{"compound": "OsCl4", "space_group": "Cmmm", "method": "PBE0", "computed band-gap energy [eV]": 2.80}
{"compound": "In3Hg2Li3Se8", "space_group": "P-4", "method": "r2SCAN", "ΔEf [eV atom⁻¹]": -0.85}
{"compound": "CrTa2", "space_group": "I4/mmm", "system": "+0.5% uniaxial strain parallel to [110]", "method": "r2SCAN", "mean transverse normal strain [%]": -0.222}
{"compound": "Cd2PbK2Te4", "space_group": "C2/m", "system": "+1% uniaxial strain parallel to [100]", "method": "PBEsol", "computed band-gap energy [eV]": 0.98}
{"compound": "Mo2V3Hf2", "space_group": "R-3m", "method": "PBEsol", "C33 [GPa]": 201.3, "C44 [GPa]": 49.40, "νH": 0.392, "longitudinal wave velocity of the polycrystalline aggregate [km/s]": 4.707, "transverse acoustic velocity vT in polycrystalline form [km/s]": 1.987, "elastic Debye temperature θD [K]": 267.2}
{"compound": "AlNaS2", "space_group": "I-42d", "method": "MS2", "computed band-gap energy [eV]": 4.41}
{"compound": "GaMgF5", "space_group": "C2/c", "system": "-3.6% equibiaxial strain in (100), other strain components zero", "method": "HSE06", "conduction-band effective mass [m0]": 0.56}
{"compound": "AgPdSr2", "space_group": "P4/mmm", "method": "HSE06", "average DOS within approximately ±0.2 eV of the Fermi level [states/eV per atom]": 0.360, "average vF [10⁵ m/s]": 7.905}
{"compound": "C14H14I2N2OZn", "space_group": "P-1", "method": "LDA", "remark": "doubtful", "conduction-band effective mass [m0]": 5.72}
{"compound": "Mo2VSi3C6", "space_group": "P3m1", "system": "+1% uniaxial strain parallel to [1-100]", "method": "r2SCAN", "mean transverse normal strain [%]": -0.255}
{"compound": "Mn2CaSb2", "space_group": "P-3m1", "system": "ε_biax = +1% in the (0001) plane", "method": "LDA", "remark": "not the ground state", "magnetization M [μ_B/atom]": 1.44}
{"compound": "ZnRh2Ba2", "space_group": "R-3m", "method": "mBEEF", "average DOS within approximately ±0.2 eV of the Fermi level [states/eV per atom]": 0.662}